| Crystal | System | Theory | Remark | Result |
|---|---|---|---|---|
| hydrogen-passivated silicon (110) surface outside the reaction site | reaction F* + H* → HF(g) (recombinative desorption) at two bonded surface atoms (Si-F and Si-H), periodic surface cell, 1.25 nm² | HSE06-D3(BJ)//r2SCAN+rVV10 | r2SCAN+rVV10 missed its lab check on barriers | activation barrier 3.01 eV; reverse barrier (from the adsorbed products) 0.17 eV; overall barrier (largest rise from any state to a later one, desorption included) 3.08 eV |
| non-crystalline Ta2O5 with 4.7 surface OH groups per square nanometer | reaction Ru(C6H6)(chd) → Ru(C6H6)* + chd (Ru(C6H6)(chd) = (benzene)(1,3-cyclohexadiene)ruthenium), simulation cell cross-section 1.27 nm² | optB88-vdW//r2SCAN+rVV10 | r2SCAN+rVV10 missed its lab check on barriers; a lower path may exist; one patch of a glass that a learned potential made; the saddle may be that of another motion; the slab has a lower form | activation barrier (from the adsorbed state) 2.23 eV; transition-state energy (relative to the separated reactants) 0.84 eV |
| non-crystalline Al2O3 with 7.2 surface OH groups per square nanometer | reaction C3H7Cl2OSi* + H2 → C3H8Cl2OSi + H* at a full inhibitor layer of trichloro(propyl)silane (bound by Si(nPr)Cl3 + H* → SiC3H7Cl2* + HCl; 2.7 per nm²), simulation cell cross-section 1.11 nm² | ωB97M-V//r2SCAN+rVV10 | r2SCAN+rVV10 missed its lab check on layers' densities and losses; one patch of a glass that a learned potential made; the slab has a lower form | activation barrier (from the adsorbed state) 2.28 eV; transition-state energy (relative to the separated reactants) 2.14 eV; reaction energy (from the separated reactants to the adsorbed products) 2.01 eV; reaction energy (from the separated reactants to the separated products) 2.51 eV; desorption energy of the gaseous product 0.49 eV |
| bare Ge(001)-2×1 surface | reaction C2H4(g) → C2H4* (addition to dangling bonds; one C atom bonds to each site) at the two atoms of one dimer (bare Ge and bare Ge), periodic surface cell, 2.56 nm² | r2SCAN+rVV10 | this method missed its lab check on barriers | activation barrier (from the adsorbed state) 0.31 eV; transition-state energy (relative to the separated reactants) -0.44 eV; reverse barrier 0.99 eV |
| OH-covered SiO2 (101) surface (α-cristobalite model) with 4.9 (Si-O)3Si-OH groups per nm² | etch step (*O)3Si(OH) + HI(g) → (*O)3SiI + H2O(g) (HI replacing OH), 1.63 nm^2 surface supercell | ωB97M-V//r2SCAN+rVV10 with a CCSD(T) cluster correction | r2SCAN+rVV10 missed its lab check on barriers | activation barrier (from the adsorbed state) 1.07 eV; transition-state energy (relative to the separated reactants) 0.88 eV; reverse barrier (from the adsorbed products) 0.91 eV |
| amorphous CaMgSi2O6 | reaction Si-O + H2O → Si-OH + H-O of one molecule with one Si-O bond, at one 1.61 Å bond picked for a low transition state, with the attacked Si bonded to 4 O, and the leaving O to 1 Si and 3 Ca at angles of 94°, 105° and 136° to the bond | PBE0-D3(BJ) on r2SCAN+rVV10 geometries | barely checked against measurements; a learned potential made the glass; other bonds change too; probably about 0.2 eV too low, to judge by coupled cluster on molecules; the search is unsure in glasses with a metal; the highest of 2 saddles; includes the molecule's move from another atom, where it may react more easily; the attacked bond doesn't fully break | activation barrier (from the molecule's lowest state beside the bond) 0.96 eV |
| Ir(111) at zero adsorbate coverage | etch step CHF3(g) → CHF2 (on 1 Ir) + F (on 1 Ir) (CHF3 breaking its C-F bond), 1.02 nm^2 surface supercell | RPBE//r2SCAN+rVV10 | not checked against measurements; a structure isn't fully relaxed | activation barrier (from the adsorbed state) 2.14 eV; transition-state energy (relative to the separated reactants) 2.33 eV; reverse barrier 1.54 eV; overall barrier (largest rise from any state to a later one) 2.33 eV |
| β-Si3N4(0001) with 6.0 NH2 and 6.0 NH per nm² | reaction N-H* + Hf(NEtMe)4 → N-Hf(NEtMe)3* + HNEtMe (first ligand exchange), 1.50 nm² cell | rev-vdW-DF2//r2SCAN+rVV10 | r2SCAN+rVV10 missed its lab check on barriers | activation barrier (from the adsorbed state) 0.97 eV; transition-state energy (relative to the separated reactants) 0.14 eV; reverse barrier (from the adsorbed products) 0.34 eV |
| non-crystalline HfO2 with 6.7 surface OH groups per square nanometer | reaction O-H* + Hf(OtBu)4 → O-Hf(OtBu)3* + tBuOH (Hf(OtBu)4 = tetrakis(tert-butoxo)hafnium) at a full inhibitor layer of butylphosphonic acid (bound by BuPO3H2 + OH* → PC4H10O3* + H2O; 3.3 per nm²), less one molecule per cell,, simulation cell cross-section 1.19 nm² | rev-vdW-DF2//r2SCAN+rVV10 | not checked against measurements; a surface atom is drawn up, over an unknown barrier; an unconfirmed saddle; crowded by its periodic images; one patch of a glass that a learned potential made | activation barrier (from the adsorbed state) 0.94 eV |
| H/Ru(0001) (θ = 1 ML, fcc hollows) | reaction HfCl4 → HfCl3* + Cl*, simulation cell cross-section 1.01 nm² | optB88-vdW//r2SCAN+rVV10 | r2SCAN+rVV10 missed its lab check on barriers | activation barrier (from the adsorbed state) 1.12 eV; transition-state energy (relative to the separated reactants) 0.58 eV |
| hydrogen-passivated silicon (110) surface outside the reaction site | reaction I* + H* → HI(g) (recombinative desorption) at two bonded surface atoms (Ge-I and Ge-H), periodic surface cell, 1.25 nm² | HSE06-D3(BJ)//r2SCAN+rVV10 | r2SCAN+rVV10 missed its lab check on barriers | activation barrier 2.05 eV; reverse barrier (from the adsorbed products) 0.03 eV; overall barrier (largest rise from any state to a later one, desorption included) 2.56 eV |
| (111) surface of aluminum carrying 3.6 H per nm² on the terrace | etch step *AlH + *H → AlH2(g) (the Al is an adatom, and takes H from the terrace), 1.10 nm^2 surface supercell | RPBE//r2SCAN+rVV10 | not checked against measurements | activation barrier (from the start of the path) 0.12 eV; reverse barrier (from the adsorbed products) 0.78 eV |
| bilayer-stepped 4H-SiC(000-1), otherwise H-saturated | reaction SiCl3CH3(g) → SiCl2CH3* + Cl* (dissociative adsorption; SiCl2CH3 goes to the C atom and Cl to the Si atom) at an atom of a step's edge and the lower terrace's nearest (bare Si and bare C), periodic surface cell, 2.62 nm² | r2SCAN+rVV10 | this method missed its lab check on barriers | activation barrier (from the adsorbed state) 0.52 eV; transition-state energy (relative to the separated reactants) 0.00 eV; reverse barrier 0.96 eV; overall barrier (largest rise from any state to a later one) 0.52 eV |
| molybdenum (110) surface with an ordered (2×1) oxygen adlayer in three-fold hollows at half-monolayer coverage | reaction SiMe3(NMe2) → SiMe3* + NMe2* (SiMe3(NMe2) = (dimethylamino)trimethylsilane), simulation cell cross-section 1.12 nm² | rev-vdW-DF2//r2SCAN+rVV10 | r2SCAN+rVV10 missed its lab check on barriers | activation barrier (from the adsorbed state) 0.57 eV; transition-state energy (relative to the separated reactants) -0.16 eV |
| GaN(10-10) with all top-layer Ga and N atoms singly terminated by OH and H, respectively | etch step *Ga + *OH + HI(g) → *Ga-I + H2O(g) (HI turning OH into H2O), supercell cross-section 0.99 nm² | rev-vdW-DF2//r2SCAN+rVV10 | not checked against measurements; a higher saddle may lie on the way; no saddle was found | activation barrier (from the start of the path) 0.30 eV; overall barrier (largest rise from any state to a later one, desorption included) 0.30 eV |
| bare NiSi(010), in the setting Pnma, whose b is the shortest axis | etch step CF4(g) → CF3 (on 1 Ni) + F (on 1 Si) (CF4 breaking its C-F bond), 1.13 nm² cell | RPBE//r2SCAN+rVV10 | not checked against measurements; the surface is metastable, as it has a lower form | activation barrier (from the adsorbed state) 1.31 eV; transition-state energy (relative to the separated reactants) 1.42 eV; reverse barrier 2.30 eV; overall barrier (largest rise from any state to a later one) 1.42 eV |